- tetragonal Au2MnMg (P4/mmm), substitutional Ag impurity at the Mg site, 1 in 8: PBEsol+DMFT largest local d moment surviving at long times in the paramagnet 3.799 μ_B, largest unscreened (instantaneous) d-shell local moment 3.885 μ_B
- hexagonal In3RhMg3 (P63/mmc), substitutional Ga impurity at the In site, 1 in 12: r2SCAN substitutional energy 0.14 eV
- monoclinic La6NO5 (C2/m), neutral O vacancy (site 2 of 3), 36-atom cell, from the pure elements: SevenNet-l3i5 (machine-learned potential) energy of formation 5.84 eV
- TlLi2Cl3, film, in (010) orientation,, about 8 Å thick (on the ordered crystal's own axes), with Cs for the outermost Tl: PBEsol computed VBM–CBM gap 4.13 eV
- tetragonal CuIr3 (P4/mmm): r2SCAN length of lattice vector a 2.719 Å, c 7.365 Å
- tetragonal TaTi5Sb2 (P-4m2), neutral Sb vacancy, 32-atom cell: r2SCAN+SOC D(E) averaged from about 0.4 eV below to about 0.4 eV above EF 1.132 states/eV per atom
- rhombohedral NbTa3C4 (R-3m), substitutional Ti impurity at the Ta site (site 3 of 3), 16.7% Ti: r2SCAN+SOC D(E) averaged from about 0.4 eV below to about 0.4 eV above EF 0.306 states/eV per atom
- trigonal Ga4In2PAs5 (P3m1), substitutional Pb impurity at the In site (next to 1 As and 3 P), 25% Pb: PBEsol (remark: doubtful) net spin magnetic moment per cell 0.222 μ_B, maximum local spin moment 0.048 μ_B
- monoclinic CuLaCaTe3 (P21/m): r2SCAN (remark: doubtful) directionally averaged hole effective mass (harmonic mean) 0.649 m_0
- tetragonal ZnCd2SeTe2 (I-4m2): HLE16 computed maximum gap around the Fermi energy 1.634 eV, computed energy gap between occupied and unoccupied states 1.634 eV
- Nb2B3 (C2/c), Ga substituting for B (site 1 of 3), 1 in 30: r2SCAN+SOC (remark: doubtful: it includes the strain energy of another functional's geometry) substitutional energy 3.30 eV
- trigonal Ga2ZnY3 (P-3m1), neutral Y antisite on the Zn site, 36-atom cell: r2SCAN+rVV10 D(E) averaged from about 0.4 eV below to about 0.4 eV above EF 0.654 states/eV per atom
- TiNb3Ga2 (Cmmm): PET-OMAD-S (machine-learned potential) (remark: without LO-TO splitting) highest optical phonon frequency at Γ 264 cm^-1
- monoclinic Al2In2N3P (Pm), neutral native P interstitial, 32-atom cell: r2SCAN largest atomic shift in the host crystal 1.176 Å
- monoclinic Ga3In5Te4Se4 (Cm), 2D form, 1 layer: r2SCAN+D3(BJ) directionally averaged hole effective mass (harmonic mean) 0.804 m_0
- Ag2ZnAsS4 (I-4), neutral Ag vacancy (site 1 of 2), 32-atom cell: HSE06 D(E) averaged from about 0.4 eV below to about 0.4 eV above EF 0.289 states/eV per atom
- tetragonal Pt2Hf2Sc (P4/mbm), neutral Sc vacancy, 30-atom cell: r2SCAN mean radial displacement of the defect's first coordination shell (positive outward) 0.045 Å, largest atomic shift in the host crystal 0.122 Å
- cubic PtCeBa2O6 (Fm-3m), neutral O vacancy, 40-atom cell, from the pure elements: PBEsol energy of formation 3.11 eV
- tetragonal GaFe2Si (P4/mmm), substitutional Co impurity at the Fe site, 1 in 16: MACE-MPA-0 (machine-learned potential) substitutional energy -0.38 eV
- tetragonal Ti6ZrN7 (I4/mmm), substitutional Cl impurity at the N site (site 1 of 4), 7.14% Cl: r2SCAN length of lattice vector a 3.018 Å, c 32.73 Å, average of the 6 shortest interatomic distances from the doping site 2.546 Å, lattice volume change on a per-atom basis 7.252 %
- trigonal Al2Cu3CoHf2 (P3m1), neutral Hf vacancy (8-fold site), 32-atom cell: HSE12s D(E) averaged from about 0.4 eV below to about 0.4 eV above EF 0.415 states/eV per atom
- rhombohedral Al3Ga2In2N7 (R3m), substitutional Si impurity at the Al site (site 2 of 3), 16.7% Si: TM (remark: doubtful) net spin magnetic moment per cell 0.388 μ_B, maximum local spin moment 0.072 μ_B
- orthorhombic Rh3Zr2Hf (Immm): PET-OMAD-S (machine-learned potential) mean atomic volume 17.5 Å³/atom
- PtNi2, (010) film, about 11 Å thick: r2SCAN vacuum work function 5.27 eV